## Ba₂CuZn₃Sn₄ (No. 115)
r²SCAN+SOC results
density of states N(E) averaged over approximately E_F ± 0.4 eV: 0.308 states/eV per atom

## TiSi₃TaC₅ (No. 156), B on the C site (site 2 of 5), 1 in 20
r²SCAN+D3(BJ)+SOC results
density of states N(E) averaged over approximately E_F ± 0.4 eV: 0.192 states/eV per atom

## AgAl₇ (No. 225), Pd on the Ag site, 1 in 4
HSE06 results
density of states N(E) averaged over approximately E_F ± 0.4 eV: 0.305 states/eV per atom

## HfZrTaSi6 (P2), neutral Hf-on-Ta antisite, 36-atom cell
PBEsol results
density of states N(E) averaged over approximately E_F ± 0.4 eV: 0.310 states/eV per atom

## Ba₃TaSn₂O₉ (No. 10), neutral O monovacancy (site 1 of 4), 30-atom cell
HSE06 results
density of states N(E) averaged over approximately E_F ± 0.4 eV: 0.000 states/eV per atom

## Sr2SnSb2 (P4/mbm)
HSE06 results
density of states N(E) averaged over approximately E_F ± 0.4 eV: 0.466 states/eV per atom

## PtCoO₂ (No. 166)
LDA results
density of states N(E) averaged over approximately E_F ± 0.4 eV: 0.307 states/eV per atom

## BaPdCuGa₂ (No. 67), Au on the Pd site, 1 in 6
v2-sregTM results
density of states N(E) averaged over approximately E_F ± 0.4 eV: 0.543 states/eV per atom

## LaCu₂GaGe (No. 107), Zn on the Ga site, 1 in 5
r²SCAN+SOC results
density of states N(E) averaged over approximately E_F ± 0.4 eV: 0.385 states/eV per atom

## Ni₅CuGe₂ (No. 55), neutral Cu monovacancy, 32-atom cell
PBEsol results
density of states N(E) averaged over approximately E_F ± 0.4 eV: 0.501 states/eV per atom

## Ti₂ZrMoC₄ (No. 160), neutral C monovacancy (next to 3 Mo and 3 Zr), 32-atom cell
HSE06 results
remark: doubtful: the average over energy may be far from the value at the Fermi level itself, and can even change the other way
density of states N(E) averaged over approximately E_F ± 0.4 eV: 0.217 states/eV per atom

## Ru₂GaB (No. 15), Pt on the Ru site, 1 in 12
TASK results
density of states N(E) averaged over approximately E_F ± 0.4 eV: 0.414 states/eV per atom

## TaW₄Mo (No. 164), neutral W antisite on the Ta site, 36-atom cell
r²SCAN+D3(BJ)+SOC results
density of states N(E) averaged over approximately E_F ± 0.4 eV: 0.388 states/eV per atom

## Cu₇Al₆ (No. 166)
r2SCAN results
remark: doubtful
density of states N(E) averaged over approximately E_F ± 0.4 eV: 0.290 states/eV per atom

## TiPtSTe3 (P3m1), neutral Pt-on-Ti antisite, 24-atom cell
r²SCAN+rVV10 results
density of states N(E) averaged over approximately E_F ± 0.4 eV: 0.398 states/eV per atom
electron spin polarization in an energy window around E_F: 15.82 %
largest on-site spin moment: 0.158 Bohr magnetons

## Ta3MoAsP3 (Amm2)
PBEsol results
density of states N(E) averaged over approximately E_F ± 0.4 eV: 0.324 states/eV per atom
modulus of rigidity (Hill average): 129.9 GPa
Hill Young's modulus E_H: 323.4 GPa
Poisson's ratio (Voigt–Reuss–Hill average): 0.245

## ZnAl₅ (No. 10)
r²SCAN+D3(BJ)-ATM results
density of states N(E) averaged over approximately E_F ± 0.4 eV: 0.330 states/eV per atom

## La₂Pd₄BiSb₃ (No. 115)
optPBE-vdW results
density of states N(E) averaged over approximately E_F ± 0.4 eV: 0.444 states/eV per atom

## CaMgLa₄Se₆ (No. 10)
PBEsol results
density of states N(E) averaged over approximately E_F ± 0.4 eV: 0.400 states/eV per atom

## IrRh5Al6 (C2/m)
r2SCAN results
density of states N(E) averaged over approximately E_F ± 0.4 eV: 0.312 states/eV per atom

## YPdAuAg (No. 119), neutral Y antisite on the Ag site, 32-atom cell
r2SCAN results
density of states N(E) averaged over approximately E_F ± 0.4 eV: 0.454 states/eV per atom

## Rh₈Pd (No. 139), neutral Pd antisite on the Rh site (next to 2 Pd and 10 Rh), 27-atom cell
HISS results
density of states N(E) averaged over approximately E_F ± 0.4 eV: 0.907 states/eV per atom

## famatinite-type Cu₃AsSe₄, Te on the Se site, 1 in 16
PBEsol results
density of states N(E) averaged over approximately E_F ± 0.4 eV: 0.404 states/eV per atom

## Y17SbB36 (R-3m)
rMS-RPBEl results
density of states N(E) averaged over approximately E_F ± 0.4 eV: 0.282 states/eV per atom